First-principles data

| Formula | Symmetry | System | Method | Result |
|---|---|---|---|---|
| Ba2Zn2PBiO | P1 | - | r²SCAN | lattice constant a 4.228 Å; b 6.605 Å; lattice constant c 7.127 Å; ρ_calc 6.412 g/cm³; mean NN distance 2.435 Å; average bond length from Bi to its 3 closest atoms 2.784 Å |
| 8H-SiC | - | Pd on the Si site (PdSi) (site 1 of 4), 12.5% Pd-doped | r²SCAN | lattice constant a 3.077 Å; lattice constant c 20.72 Å; mean dopant-site bond length (CN = 4) 2.080 Å; ΔV/V (per-atom volumes) 2.835 % |
| Ge2Si | Cmc21 | - | HSE06 | lattice constant a 11.81 Å; b 6.818 Å; lattice constant c 6.500 Å; ρ_calc 4.399 g/cm³; mean NN distance 2.405 Å; minimum pair distance r_min (H atoms omitted) 2.395 Å |
| IrPt3Ni3 | R-3 | - | r²SCAN | lattice constant a 7.035 Å; lattice constant c 13.07 Å; ρ_calc 16.96 g/cm³; mean NN distance 2.569 Å; closest atom–atom distance 2.569 Å |